Calculated properties

r2SCAN predicts that Mg2HgZnTe4 (No. 160) has a calculated band gap of 0.97 eV. HSE06+D3(BJ) gives Zr3S5Te (No. 156) (under an applied pressure of 3 GPa) a calculated band gap of 0.00 eV. HSE12s gives Ta2Cu (No. 139) a calculated band gap of 0.00 eV. B1WC gives CuIn2PS2 (I-4m2) a calculated band gap of 0.81 eV. PBEsol predicts that Ta4CuGa (No. 97) has a calculated band gap of 0.00 eV. r²SCAN+SOC predicts that Cu3AsTe2Se2 (No. 5) has a calculated band gap of 0.00 eV. vdW-DF-cx predicts that Sn2S2SeTe (No. 156) (+0.5% axial strain in the [1-100] direction) has a calculated band gap of 0.00 eV. rVV10 gives Sn3Se4Te2 (No. 164) (+1.6% [11-20] uniaxial strain, lateral dimensions fixed) a calculated band gap of 0.00 eV. HSEsol+SOC gives Y2Ni2Te (No. 187) (-1% equibiaxial strain in (0001)) a calculated band gap of 0.00 eV. LDA gives PtCuZn (No. 107) a calculated band gap of 0.00 eV. HSE06 predicts that Ca3Ga3Si2TaO14 (No. 150) has a calculated band gap of 5.87 eV. DD-r²SCANH gives Na2CuRhCl6 (R3) a calculated band gap of 3.73 eV. HLE17 predicts that MgP2 (No. 33) has a calculated band gap of 2.22 eV. M06-HF predicts that RbRhTe2 (No. 166) has a calculated band gap of 5.36 eV. HSE06 predicts that InSn (C2/m) has a calculated band gap of 0.00 eV. In the lab, InSn (phase not stated) shows a band gap of 0 eV (a metal, no gap). HSE06 gives KAl2NbO6 (No. 12) a calculated band gap of 4.87 eV.